DFT results

| crystal | symmetry | system | method | remark | result |
|---|---|---|---|---|---|
| In2Se | I4/mmm | on the lattice of Ag2Se | PBEsol | without LO-TO splitting | top optical phonon 192 cm-1 |
| hexagonal MgZnSe$_{2}$ | P6$_{3}$mc, hexagonal | - | PBE+D3 | - | theoretical smallest direct gap 1.707 eV |
| monoclinic C$_{7}$Si$_{5}$ | Cm, monoclinic | - | r²SCAN | - | density of states within about 0.4 eV of the Fermi level 0.076 states/eV per atom |
| orthorhombic CoNiGeSi | Pmm2, orthorhombic | (100) in-plane biaxial strain of -3% | LDA | - | mean Fermi velocity 3.082 10⁵ m/s |